First-principles data

formula  space group  system  functional  result
C₈H₁₄O₄  P1  at a pressure of 0.5 GPa  rVV10  longest center-to-vertex distance in the C coordination polyhedron 1.540 Å; ΔV/V_0 -3.232 %
Ca₄H₆BrCl  C2/m  under uniaxial strain of -1.5% in the [010] direction  PBEsol  harmonic average of the effective mass of holes over crystal directions 0.205 m_0; strain-induced change in total energy 0.934 meV/atom; uniaxial stress (tension positive) -1.158 GPa
AlAgSiSe₄  I-4  -  PBEsol  E_form -0.5 eV/atom
Cu₂STe  R3m  at a pressure of 4.5 GPa  HSE06  near-Fermi-level density of states (DOS, window half-width ≈ 0.4 eV) 0.490 states/eV per atom